one Sb adatom at the A step of Rh(111), the step with a square microfacet by transition-state theory on r2SCAN+rVV10 with PBEsol's prefactor (remark: this method missed its lab check on barriers; the slab's magnetism may be an artefact) => rate per path of hopping along the step's foot (25 °C) 1200 s⁻¹, rate per path of hopping along the step's foot (100 °C) 93000 s⁻¹, rate per path of hopping along the step's foot (250 °C) 1.3e+07 s⁻¹, rate per path of hopping along the step's foot (400 °C) 2e+08 s⁻¹
Mg/Mg(0001), single adatom at an A-type step by transition-state theory on PBEsol with r2SCAN+rVV10's prefactor (remark: the same calculation in r2SCAN+rVV10 missed its lab check on barriers) => rate per path of hopping along the step's foot (25 °C) 6.9e+08 s⁻¹, rate per path of hopping along the step's foot (100 °C) 3.8e+09 s⁻¹, rate per path of hopping along the step's foot (250 °C) 2.7e+10 s⁻¹, rate per path of hopping along the step's foot (400 °C) 8.2e+10 s⁻¹